DFT results

| Crystal | Space group | Method | Result |
|---|---|---|---|
| orthorhombic potassium gadolinium zinc telluride (KGdZnTe₃) | Cmcm | r²SCAN+rVV10 | separation of the two highest valence bands in the VBM spin channel 0.02 eV |
| triclinic nickel cobalt oxide (NiCoO₃) | P1̄ | r²SCAN+U | separation of the two highest valence bands in the VBM spin channel 0.12 eV |
| groatite (NaCaMn₂(HPO₄)₂(PO₄)) | - | r²SCAN+U | separation of the two highest valence bands in the VBM spin channel 0.00 eV |
| monoclinic CrSiF₆·4H₂O | P2₁/c | r²SCAN+U+rVV10 | separation of the two highest valence bands in the VBM spin channel 0.00 eV |
| trigonal calcium manganese arsenide (CaMn₂As₂) | P3̄m1 | r2SCAN | separation of the two highest valence bands in the VBM spin channel 0.00 eV |
| trigonal strontium manganese copper arsenide (Sr₃Mn₂Cu₂As₄) | P3̄m1 | r2SCAN | separation of the two highest valence bands in the VBM spin channel 0.00 eV |
| orthorhombic lithium nickel bromide (Li₂NiBr₄) | Cmmm | r²SCAN+U | separation of the two highest valence bands in the VBM spin channel 0.06 eV |
| tetragonal CaEuH₂Cl₂ | P4mm | r2SCAN | separation of the two highest valence bands in the VBM spin channel 0.00 eV |
| triclinic rubidium plutonium tin bromide (RbPuSnBr₆) | P1 | r²SCAN+rVV10 | separation of the two highest valence bands in the VBM spin channel 0.16 eV; energy separation between the spin-up and spin-down valence-band maxima 1.04 eV |
| rhombohedral manganese bismuth telluride (Bi₂MnTe₄) | R3̄m | r²SCAN+rVV10 | separation of the two highest valence bands in the VBM spin channel 0.03 eV |
| monoclinic Os₂OF₈ | C2/m | r²SCAN+rVV10 | separation of the two highest valence bands in the VBM spin channel 0.00 eV |
| monoclinic CeMoO₄Cl | P2₁/c | r²SCAN+U | separation of the two highest valence bands in the VBM spin channel 0.00 eV; energy separation between the spin-up and spin-down valence-band maxima 1.80 eV |
| Rb3HgMn2Cl9 | P-3m1 | r²SCAN+U+rVV10 | separation of the two highest valence bands in the VBM spin channel 0.00 eV |
| tetragonal Ra₂Mn₂OSe₂F₂ | I4/mmm | r2SCAN | separation of the two highest valence bands in the VBM spin channel 1.03 eV |
| triclinic SnVO(PO₄) | P1̄ | r²SCAN+U | separation of the two highest valence bands in the VBM spin channel 0.63 eV |
| orthorhombic thallium iron selenide (TlFe₂Se₂) | Cmcm | r2SCAN | separation of the two highest valence bands in the VBM spin channel 0.64 eV |
| monoclinic lithium scandium uranium oxide (Li₄ScUO₆) | C2 | r²SCAN+U | separation of the two highest valence bands in the VBM spin channel 1.42 eV; energy separation between the spin-up and spin-down valence-band maxima 1.38 eV |
| cubic barium neptunium hafnium oxide (Ba₄NpHf₃O₁₂) | Im3̄m | r2SCAN | separation of the two highest valence bands in the VBM spin channel 0.00 eV |
| monoclinic chromium vanadate (CrVO₄) | P2/c | r²SCAN+U | separation of the two highest valence bands in the VBM spin channel 0.12 eV |
| triclinic potassium silver neptunium bromide (KAg₂NpBr₈) | P1̄ | r²SCAN+rVV10 | separation of the two highest valence bands in the VBM spin channel 0.06 eV |
| rhombohedral Gd₂H₄S | R3̄m | r2SCAN | separation of the two highest valence bands in the VBM spin channel 1.42 eV |
| monoclinic CsFe₂P₅O₁₆ | Pc | r²SCAN+U | separation of the two highest valence bands in the VBM spin channel 0.02 eV |
| orthorhombic InB₄O₇ | Pmn2₁ | r2SCAN | separation of the two highest valence bands in the VBM spin channel 0.00 eV |
| rhombohedral lanthanum zinc cobalt oxide (La₂ZnCoO₆) | R3̄ | r²SCAN+U | separation of the two highest valence bands in the VBM spin channel 0.02 eV |
| monoclinic potassium strontium rhodium oxide (K₃Sr₂RhO₆) | C2/m | r2SCAN | separation of the two highest valence bands in the VBM spin channel 0.31 eV |
| monoclinic sodium copper oxide (Na₂Cu₃O₄) | C2/m | r2SCAN | separation of the two highest valence bands in the VBM spin channel 0.03 eV |
| CdInCrS4 | Imma | r2SCAN | separation of the two highest valence bands in the VBM spin channel 0.00 eV |
| orthorhombic rubidium copper chloride (Rb₃Cu₂Cl₇) | Ccce | r²SCAN+rVV10 | separation of the two highest valence bands in the VBM spin channel 0.63 eV |
| trigonal manganese tin vanadium chloride (MnSnVCl₆) | P3̄1c | r²SCAN+U+rVV10 | separation of the two highest valence bands in the VBM spin channel 0.00 eV |
| tetragonal cesium silver fluoride (CsAgF₃) | I4/mcm | r2SCAN | separation of the two highest valence bands in the VBM spin channel 0.56 eV |
| monoclinic sodium ruthenium chloride (Na₂RuCl₆) | P2₁/c | r2SCAN | separation of the two highest valence bands in the VBM spin channel 0.00 eV |
| orthorhombic indium aluminum selenide (InAl₄Se₇) | Pmn2₁ | r²SCAN+rVV10 | separation of the two highest valence bands in the VBM spin channel 0.00 eV |